Q: What does PBE give for a 2D slab of chromium diselenide (+1% in-plane uniaxial strain perpendicular to the shortest lattice vector)?
A: The mean distance to the nearest neighbour is 2.489 Å, the height between the outermost atoms is 2.968 Å, the shortest distance from Se to its first shell of neighbours is 2.489 Å, the longest distance from Se to its first shell of neighbours is 2.497 Å and the transverse strain in the plane is -0.325 %.

As measured, unstrained Ta2O5 (phase not stated) has a band gap of 3.9 eV.
Task: estimate the r²SCAN0 result for tantalum pentoxide (space group Cmmm, no. 65) (+1.5% (001) biaxial strain).
Answer: theoretical band gap 4.6 eV

Task: estimate the PBEsol result for ZrOSe (space group P4/nmm, no. 129).
Answer: elastic constant C33 237.3 GPa, elastic constant C44 97.42 GPa, Poisson's ratio (Hill average) 0.272, longitudinal speed of sound in a polycrystal 6.246 km/s, transverse speed of sound in a polycrystal 3.495 km/s and elastic Debye temperature 473.6 K

Task: estimate the PBE result for Ga6NP5 (space group C222, no. 21) (-1.2% (001) biaxial strain) (remark: doubtful).
Answer: mean electron effective mass 0.11 electron masses

Task: estimate the revPBE result for B2 MnPd (space group Pm-3m, no. 221) (remark: not the ground state).
Answer: net magnetic moment 2.2 μB per atom

Task: estimate the optB88-vdW result for Au2Mn (space group I4/mmm, no. 139).
Answer: lowest optical phonon at the zone centre (negative if imaginary) 107.3 cm⁻¹

Q: What does MACE-MPA-0 (machine-learned potential) give for Ni8PtRu3 (space group C2/m, no. 12)?
A: The formation energy is 0.1 eV per atom.

Q: What does PBEsol give for GaInSc2N4 (space group P2/m, no. 10)?
A: The lowest optical phonon at the zone centre (negative if imaginary) is 90.93 cm⁻¹, the mean electronic relative permittivity is 9.147 and the long-wavelength refractive index (mean over directions) is 3.025.